Crystal, Case, Theory, Remark, Result
"indium gallium oxide (amorphous, 1 In per 5 Ga)", "Ga atom (bonded to 4 O; to 5 O without the defect; 3.75 Å from the defect) at interstitial H (charge -1; as a hydroxyl; nearest metals Ga at 2.2 Å, Ga at 2.3 Å, In at 2.7 Å, Ga at 3.3 Å and Ga at 3.6 Å)", LAK on r2SCAN geometries, "such values missed their lab check; a learned potential made the glass; the structure isn't a minimum in HSE06; it may ionize in a larger cell; metals trap two of the electrons, and in HSE06 such forms are almost never as stable as charge +1", quadrupole coupling C_Q of ⁷¹Ga 19.5 MHz
a-Ga₂O₃, "Ga atom (bonded to 4 O; 2.71 Å from the defect) at an O vacancy (charge +2; the missing O was bonded to 3 Ga; nearest metals Ga at 1.4 Å, Ga at 2.0 Å, Ga at 2.3 Å, Ga at 2.7 Å and Ga at 3.3 Å)", HSE06 on r2SCAN geometries, such values missed their lab check; a learned potential made the glass, quadrupole coupling C_Q of ⁷¹Ga -8.2 MHz
"gallium zinc oxide (amorphous, 2 Ga per 1 Zn)", "Ga atom (bonded to 4 O at 1.81 to 1.91 Å) (the higher in coupling of 2 such), pristine structure from quench run 7", r²SCAN, such values missed their lab check; a learned potential made the glass, quadrupole coupling C_Q of ⁷¹Ga 15.2 MHz; field-gradient asymmetry η 0.81
amorphous In-Ga-Zn oxide (In:Ga:Zn = 2:3:1), "Ga atom (bonded to 5 O at 1.83 to 2.08 Å), defect-free, quenched sample 6", HSE06 on r2SCAN geometries, such values missed their lab check; a learned potential made the glass, quadrupole coupling C_Q of ⁷¹Ga -27.3 MHz
amorphous In-Ga-Zn oxide (In:Ga:Zn = 1:4:1), "Ga atom (bonded to 5 O; 3.61 Å from the defect) at interstitial H (charge +1; as a hydroxyl; nearest metals Ga at 2.4 Å, Zn at 2.5 Å, Ga at 3.1 Å, Ga at 3.2 Å and Ga at 3.3 Å)", LAK on r2SCAN geometries, such values missed their lab check; a learned potential made the glass; includes a lasting rearrangement of the glass, quadrupole coupling C_Q of ⁷¹Ga 7.4 MHz
"indium gallium oxide (amorphous, 1 In per 2 Ga)", "Ga atom (bonded to 4 O; 2.56 Å from the defect) at an O vacancy (charge +2; the missing O was bonded to 3 Ga; nearest metals Ga at 2.2 Å, Ga at 2.6 Å, Ga at 2.6 Å, Ga at 3.1 Å and Ga at 3.2 Å)", r²SCAN, such values missed their lab check; a learned potential made the glass; includes a lasting rearrangement of the glass, quadrupole coupling C_Q of ⁷¹Ga 23.8 MHz; field-gradient asymmetry η 0.67
"gallium zinc oxide (amorphous, 5 Ga per 1 Zn)", "Ga atom (bonded to 4 O; 3.92 Å from the defect) at an O vacancy with one H 3.9 Å away (charge +1; as H on metal; the missing O was bonded to 3 Ga; the metals nearest to the vacant site are Ga at 1.8 Å, Ga at 2.1 Å, Ga at 2.4 Å, Ga at 2.9 Å and Ga at 3.2 Å)", HSE06 on r2SCAN geometries, such values missed their lab check; a learned potential made the glass, quadrupole coupling C_Q of ⁷¹Ga -20.5 MHz